First-principles data

formula; space group; functional; ΔE_f [eV per atom]; measured
tetragonal PtO; -; r²SCAN+rVV10; -0.41; formation enthalpy -71.2 kJ/mol (298 K)
Hf7Ti4N12; R-3m, no. 166; DFT-r2SCAN; -1.80; -